{"compound": "low-density amorphous InGaZnO₄ (5.53 g/cm³)", "system": "Zn atom (bonded to 3 O; to 4 O without the defect; 3.14 Å from the defect) at an O vacancy (charge +2; the missing O was bonded to 2 In and 1 Ga; nearest metals In at 2.4 Å, In at 2.5 Å, Ga at 2.9 Å, Ga at 3.0 Å and Zn at 3.1 Å)", "method": "DFT (r2SCAN)", "remark": "not checked against measurements; a learned potential made the glass; without the cell's charged background, about 0.2 eV higher per unit of positive charge; with the core hole its sign may differ", "initial-state contribution to the Zn 1s binding energy shift from the average over Zn atoms in the defect-free film [eV]": 0.82, "ΔE_B(Zn 1s, initial state) with respect to the same site in the defect-free cell [eV]": 0.28}